rVV10 run on trigonal VW3S7Te [P3m1, trigonal] finished: density of states within about 0.4 eV of the Fermi level = 0.168 states/eV per atom, spin polarisation near the Fermi level = -34.20 %, shear modulus (Hill average) = 34.47 GPa, Young's modulus (Hill average) = 85.76 GPa, elastic constant C11 = 199.6 GPa, elastic constant C12 = 47.44 GPa
DFT-PBEsol run on double perovskite MgLa2GeO6, -3% biaxial strain in the (0001) plane finished: volume = 11.2 Å³ per atom